Computed values

CoMn$_2$NbO$_6$ (#1) by r2SCANh -> magnetic moment 0.20 Bohr magnetons per atom
CuF3 (C2/m), +1.5% shear strain between [010] and [001] by r2SCAN+D3(BJ) -> magnetic moment 0.50 Bohr magnetons per atom
MnCdGe$_2$As$_4$ (#82) by PBEsol -> magnetic moment 0.60 Bohr magnetons per atom
Sc5HfMn4 (P4/mmm) by optB86b-vdW+SOC -> magnetic moment 1.14 Bohr magnetons per atom
BaCeCo$_2$O$_6$ (#123), at 4 GPa by HSE06 (remark: doubtful) -> magnetic moment 0.00 Bohr magnetons per atom
Fe$_5$Pd (#164) by PBEsol -> magnetic moment 2.20 Bohr magnetons per atom
Y3FeIn5 (P-62m) by r2SCAN (remark: not the ground state; doubtful: the run may have ended in a false, metastable or unconverged electronic or spin state) -> magnetic moment 0.23 Bohr magnetons per atom
Cs2CrBr6 (Fm-3m), +2% uniaxial strain along [110] by r2SCAN -> magnetic moment 0.26 Bohr magnetons per atom
Fe$_3$Au$_5$ (#10), on the lattice of Fe3Ir5 by r2SCAN (remark: doubtful: the cell isn't fully relaxed) -> magnetic moment 0.00 Bohr magnetons per atom
LaCo$_{12}$B$_6$ (#166) by r2SCAN -> magnetic moment 0.49 Bohr magnetons per atom; vs experiment: saturation moment per atom 0.285 μB (4 K, at 2 T)
CaLaGdCu$_6$ (#191) by HSE06 -> magnetic moment 0.86 Bohr magnetons per atom
K$_2$MnBr$_4$ (#139) by PBEsol+SOC (remark: not the ground state) -> magnetic moment 0.71 Bohr magnetons per atom
FeHf$_2$Ga$_2$ (#127) by MS-PBEl -> magnetic moment 0.28 Bohr magnetons per atom
Ba$_2$MnP$_2$O$_8$ (#12), -0.8% biaxial strain in the (001) plane by HSE06 -> magnetic moment 0.38 Bohr magnetons per atom
Ca$_2$RuAg$_3$O$_6$ (#12) by PBEsol -> magnetic moment 0.24 Bohr magnetons per atom
NpCu$_4$Al$_8$ (#139), +4.5% biaxial strain in the (001) plane by LDA -> magnetic moment 0.32 Bohr magnetons per atom